First-principles data

| formula | space group | case | theory | remark | result |
|---|---|---|---|---|---|
| the gas-phase dissociation Cr(CO)4(PH3)⁺ → Cr(CO)3(PH3) + CO⁺ | - | - | ωB97M-V//ωB97X-D3(BJ) | not checked against measurements; far from the other functionals; the double hybrid and the other functionals disagree; a ground state's spin is unsure | fragmentation energy at 0 K 9.05 eV |
| unmodified gold (111) | - | ordered monolayer of the amine C4H11N (R-NH2 → RNH2*, R = butyl) | optB88-vdW on rev-vdW-DF2 geometries | this kind of calculation missed its lab check; without the herringbone reconstruction; at one density or more, not every molecule is bonded to the surface | coverage Γ of lowest E per molecule (tested at 3.92, 4.58 and 5.49) 3.92 molecules/nm² |
| SrZrO3 perovskite with 2 Nb on Zr sites and 1 strontium vacancy per 8 f.u. | - | lowest arrangement found, stress-free, space group P1, pseudocubic axes a ≤ b ≤ c | PBEsol on r2SCAN+rVV10 geometries | this method missed its lab check | high-frequency dielectric constant along a 4.87; optical dielectric constant along the b axis 4.85; clamped-ion dielectric constant in the c direction 4.92 |
| monoclinic ZrO2 | P21/c | Ca on Zr's site next to F on O's site, charge 0, spin 1/2, on the O site with 3 Zr at a mean 2.09 Å, about C1 symmetry, nucleus: Zr with 7 O at 2.04 to 2.35 Å, 2.06 Å from the atom with the most spin | r2SCAN on HSE06 geometries | this charge is never the stable one; the isotropic part is numerically unsure by about 3 MHz; the isotropic part lacks core polarization; in a test radical the isotropic part was over 25% off the all-electron value | ⁹¹Zr Fermi contact term A_iso 13.4 MHz |